Computed values

## tetragonal Cu2(NH3)4SO4 in I-42d, tetragonal
DFT (r2SCAN) results
E(first peak) − E(first inflection): 1.6 eV

## orthorhombic Sn5TeS4 in Cmc2_1, orthorhombic
r2SCAN+rVV10 results
cutoff MFP giving half of the total lattice thermal conductivity at 300 K by the BTE with the r2SCAN meta-GGA: 9.2 nm
κ_L (avg., isotopically pure, 300 K, r2SCAN-BTE): 1.69 W/(m·K)
4ph scattering rate Γ_4ph normalised by the total rate for heat-carrying modes at 300 K (BTE with r2SCAN force constants): 12.9 %
phonon thermal conductivity κ_ph in the direction where it is highest, from the Boltzmann equation with r2SCAN at 300 K: 2.96 W/(m·K)